Simulation summary

r2SCAN+rVV10//rev-vdW-DF2 gives cod adsorbed on Rh(211) (cod: 1,5-cyclooctadiene) (remark: the same calculation in rev-vdW-DF2 missed its lab check; the slab's lower magnetic state isn't used) an adsorption energy E_ads (negative = bound) of -3.17 eV and a formation energy w.r.t. CH4(g) + H2(g) of 6.04 eV.
rev-vdW-DF2 gives Sc(acac)3 adsorbed on Al/Sc-terminated Al3Sc(111) precovered with 1.5 acac per nm² (2.03 nm² cell, acac: acetylacetonate) (remark: this method missed its lab check on clean surfaces) an adsorption energy E_ads (negative = bound) of -2.43 eV and an adsorption energy difference from the bare surface (positive if weaker) of 0.49 eV.
rev-vdW-DF2 gives CH3CH2CH2CH3 adsorbed at the Ru/Si-terminated (110) face of CsCl-type RuSi (remark: this method missed its lab check) an adsorption energy E_ads (negative = bound) of -0.46 eV and a formation energy w.r.t. CH4(g) + H2(g) of 1.50 eV.
rev-vdW-DF2//r2SCAN+rVV10 predicts that EtNH2 adsorbed on α-quartz SiO2(0001) with 9.7 geminal silanols per nm² (0.70 intact molecules per nm²) (remark: the same calculation in r2SCAN+rVV10 missed its lab check) has an adsorption energy (negative if bound) of -0.77 eV.
RPBE-D3//r2SCAN+rVV10 predicts that atomic O adsorbed on Si0.5Ge0.5(100), with OH on each dimer's Si and H on its Ge, on alternate sides of the row (coverage 0.82 per nm²) (remark: not checked against measurements; one random arrangement of the alloy; a bond of the surface opens) has an adsorption energy (negative if bound) of -6.26 eV and an adsorption energy with respect to 1/2 O2(g) of -3.36 eV.
RPBE//rev-vdW-DF2 predicts that Si2H6 adsorbate on CoSi2(111), Si-terminated (remark: the same calculation in rev-vdW-DF2 missed its lab check; an adsorbed state has a lower form, perhaps behind a barrier) has an adsorption energy E_ads (negative = bound) of 0.19 eV and a formation energy w.r.t. SiH4(g) + H2(g) of 0.31 eV.
HSE06-D3//r2SCAN+rVV10 predicts that ZrCp(NMe2)3 adsorbed on hydroxylated monoclinic HfO2(-111), with 2.3 terminal OH, 2.3 bridging OH and 2.3 H2O per nm² (coverage 0.76 per nm², intact) (remark: not checked against measurements) has an adsorption energy (negative if bound) of -1.16 eV.
r2SCAN+rVV10//rev-vdW-DF2 gives Ru(10-15) with adsorbed NH3 (remark: the same calculation in rev-vdW-DF2 missed its lab check) an adsorption energy E_ads (negative = bound) of -1.48 eV.
RPBE//rev-vdW-DF2 gives Si2H6 adsorbed on Mo(110) precovered with 7.1 F per nm² (1.12 nm² cell) (remark: the same calculation in rev-vdW-DF2 missed its lab check on clean surfaces; the layer rearranges into a higher form than its reference, and a lower one may exist; an adsorbate has partly split; an adsorbed state may be short-lived; it may split as it lands) an adsorption energy E_ads (negative = bound) of -1.13 eV.
r2SCAN+rVV10 gives HfCl4 adsorbed on fluorinated α-Al2O3(1-102), with 8.2 terminal F and 8.2 bridging F per nm² (coverage 0.82 per nm², intact) (remark: not checked against measurements; partly dissociated, with a bond stretched by over 18%; the surface is metastable, as it has a lower form; at best metastable, as a reacted form is lower in r2SCAN+rVV10; a bond of the surface opens) an adsorption energy (negative if bound) of -1.85 eV.
optB88-vdW//rev-vdW-DF2 predicts that AlI3 on the Al/Ir-terminated (110) surface of IrAl at an initial Cl coverage of 7.8 atoms nm⁻² (1.02 nm² of surface per periodic cell) (remark: the same calculation in rev-vdW-DF2 missed its lab check on clean surfaces; the layer rearranges into a higher form than its reference, and a lower one may exist) has an adsorption energy E_ads (negative = bound) of -0.86 eV.
rev-vdW-DF2//r2SCAN+rVV10 gives ClF3 adsorbed on H-terminated 4H-SiC(0001), with one H on each top Si atom (1.02 intact molecules per nm²) (remark: not checked against measurements; at best metastable, as a reacted form is lower in r2SCAN+rVV10) an adsorption energy (negative if bound) of -0.26 eV.
r2SCAN+rVV10 gives phenol adsorbed on bare Si(100), with buckled dimers (p(2×2)) (0.85 intact molecules per nm²) (remark: this method missed its lab check) an adsorption energy (negative if bound) of -1.67 eV.
HSE06-D3//r2SCAN+rVV10 gives NH3/monolayer MoS2, freestanding (0.72 intact molecules per nm²) (remark: not checked against measurements) an adsorption energy (negative if bound) of -0.19 eV.
RPA@PBEsol//r2SCAN+rVV10 gives SiMe3Cl adsorbed on β-Si3N4(0001) with 6.0 F and 6.0 NH per nm² (0.67 intact molecules per nm²) (remark: not checked against measurements) an adsorption energy (negative if bound) of -0.32 eV.
HSE06-D3//r2SCAN+rVV10 gives ZnEt2 adsorbed on bare bixbyite Y2O3(111) (coverage 0.52 per nm², intact) (remark: not checked against measurements) an adsorption energy (negative if bound) of -2.01 eV.